## an adlayer of atomic B on Co(0001), 0.85 nm² cell
RPBE//rev-vdW-DF2 results
remark: not checked against measurements; lies above a mixture of thinner and denser layers in rev-vdW-DF2; may be far too high, as forms that rebuild the surface were set aside
average formation energy per adsorbate at a coverage of 12.9 nm⁻², relative to gas-phase BH3 and H2: -0.82 eV

## gas-phase dissociative ionization e⁻ + SnMe3(CH2SiMe3) → SnMe3 + CH2SiMe3⁺ (rearranged) + 2 e⁻
B2GP-PLYP-D3(BJ)//ωB97X-D3(BJ) results
remark: not checked against measurements
0 K thermochemical limit for the reaction: 9.50 eV

## gas-phase dissociative electron attachment e⁻ + Mo(acac)2 → Mo(acac) + acac⁻, acac: acetylacetonato
PBE0-D3(BJ)//ωB97X-D3(BJ) results
remark: not checked against measurements; a ground state's spin is unsure
0 K thermochemical limit for the reaction: 2.77 eV

## gaseous Co(OAc)2, name: bis(acetato)cobalt
ωB97M-V//ωB97X-D3(BJ) results
remark: not checked against measurements; an electronic state is unsure
IP_vert: 9.73 eV

## adsorbate-free Si(100) reconstructed p(2×2) with buckled dimers, reaction SiMe3Cl → SiMe3* + Cl* (dissociative adsorption), slab model with a 1.18 nm² lateral cell
r2SCAN+rVV10 results
R(Si-Si) in the transition-state geometry, new bond: 2.97 Å
d(Cl–Si) at the TS (bond formed): 2.23 Å
TS bond length of the Si–Cl bond that is cleaved: 2.41 Å
νi(TS), lower bound: 102 cm-1

## amorphous HfO2 with 6.7 F per nm², reaction Hf* + 4 F* + HNMe2(g) → Hf vacancy + HfF3(NMe2)(g) + HF(g) at a top Hf atom (originally bonded to 5 F and 1 O), 1.19 nm² cell
RPBE//r2SCAN+rVV10 results
remark: r2SCAN+rVV10 missed its lab check on which materials etch; one patch of a glass that a learned potential made; the surface is metastable, as it has a lower form
overall ΔE per removed atom: 2.69 eV

## H loss from CH2CH* to give CH2C* and H* on the Si-terminated (10-11) facet of hexagonal-phase MoSi2
optB88-vdW//rev-vdW-DF2 results
remark: the same calculation in rev-vdW-DF2 missed its lab check
forward barrier Ea,fwd, referenced to the adsorbed reactant: 1.19 eV

## OH-covered SiO2 (0001) surface (α-quartz model) with 9.7 silanediol-type hydroxyls per nm², counted as OH, etch step (*O)2SiF(OH) + HCl(g) → (*O)SiClF(OH) + *OH (HCl breaking the Si-O back bond), periodic surface cell, 1.44 nm² in area
RPBE//r2SCAN+rVV10 results
remark: not checked against measurements
E_ads before reaction (negative = bound): 0.03 eV
reaction energy ΔEr from the isolated reactants to the product: 1.20 eV
energy change of reaction from isolated reactants to product, best site found: 0.67 eV

## monoclinic (P21/c) HfO2 with Pr on 6.25% of the cation sites and compensating vacancies on 1.56% of the O sites, stress-free, one quasi-random Hf30Pr2O63 cell
r2SCAN+rVV10 results
mean qB(Pr): 2.21 e
mean qB(Hf): 2.72 e
mean qB(O): -1.36 e

## InGaZnO4 in a low-density amorphous state at 5.24 g/cm³, In atom (bonded to 5 O at 2.09 to 2.17 Å), pristine, quenched model 3
HSE06 on r2SCAN geometries results
remark: such values missed their lab check, which had only other elements; a learned potential made the glass
¹¹⁵In quadrupole coupling C_Q (eQV_zz/h): 261 MHz

## the aqueous half-reaction [VOF(H2O)4]⁺ + H⁺ + e⁻ ⇌ [VF(OH)(H2O)4]⁺
r2SCAN-D4/SMD//B3LYP-D4 with 12 explicit outer waters results
remark: the method's mean absolute error on like measurements is 0.30 V
standard redox potential (vs. SHE): 0.12 V

## adsorbate-free Ru(0001), O atom (in O3Ru; bonded to Ru, and to Ru of the surface) of the adsorbed product of the step RuO4 → RuO3* + O*, surface coverage 0.99 nm⁻²
r2SCAN ΔSCF on r2SCAN+rVV10 geometries results
remark: not checked against measurements; the product may have lower forms
O 1s XPS chemical shift referenced to O bonded to Ru in the free RuO4 molecule after addition of the adsorbate-free surface's work function: -4.92 eV
initial-state O 1s chemical shift referenced to Ru-bonded O in the free RuO4 molecule, after adding the surface's pre-adsorption work function: -1.34 eV
final-state component ΔE_final of the O 1s shift from O bonded to Ru in RuO4 gas, after addition of the work function of the surface without adsorbate: -3.58 eV

## orthorhombic Pca2₁ Hf0.5Zr0.5O2, (001) thin film, in-plane biaxial strain -2%, one Hf16Zr16O64 quasirandom supercell, homogeneous ferroelectric switching along the Pbcm path in which O²⁻ penetrates the cation planes
r2SCAN+rVV10 results
remark: not checked against measurements
switching barrier Eb: 143.3 meV per formula unit
Ps along c (ΔP/2): 65.6 μC/cm2

## bare β-Si3N4 (10-10) surface, surface Si atom (bonded to 3 N, and to C of the adsorbate; 0.5 Å above the adsorbate-free surface's top heavy atom) beside reacted AlMe2Cl (split into CH3Al (on N), CH3 (on Si) and Cl (on Si)), surface coverage 0.76 nm⁻²
HSE06 ΔSCF on r2SCAN+rVV10 geometries results
remark: its lab check passed, but had no case like this; other products may be lower
Si 2p3/2 binding energy (referenced to the vacuum level of the adsorbate-free surface, calibrated to one measured line): 107.57 eV
Si 2p3/2 relative binding energy (substrate line set to zero): 0.13 eV

## Ga2O3 (amorphous), H atom (neighbours Ga at 1.59 Å (which has 4 O), Ga at 2.12 Å (4 O), Ga at 2.14 Å (5 O); nearest O at 2.49 and 2.56 Å) at an O vacancy holding one H (charge 0; as H on metal; the missing O was bonded to 3 Ga; nearest metals Ga at 1.7 Å, Ga at 1.9 Å, Ga at 2.1 Å, Ga at 2.8 Å and Ga at 3.1 Å)
r²SCAN results
remark: a learned potential made the glass; this form is never the stable one in HSE06
s-channel spin population in the atom's projector augmented-wave sphere: 0.012 electrons

## MgAl2O4 spinel (Fd-3m), Ga on Al's site
DD-RSH-CAM results
remark: the host's gap may be too wide
(0/2-) CTL above the VBM: 8.65 eV
(0/2-) CTL below the CBM: 0.58 eV